compound; system; functional; remark; ¹⁷O C_Q [MHz]; asymmetry parameter η of the electric field gradient tensor
low-density amorphous structure of InGaZnO4 at 5.53 grams per cubic centimetre; O atom (bonded to 1 In, 1 Ga and 1 Zn at 1.82 to 2.05 Å), no defects, quench #4; r2SCAN; "such values missed their lab check; a learned potential made the glass"; 3.97; 0.82